At the SevenNet-l3i5 (machine-learned potential) level, Cu₂TlGaS₄ (#82) shows a ΔH_f of -0.4 eV atom⁻¹.

According to DFT (PBE), Ta₂O₅ (#59) (remark: doubtful: it includes the strain energy of another functional's geometry) has a ΔE relative to I4/mmm of -110.9 meV/atom.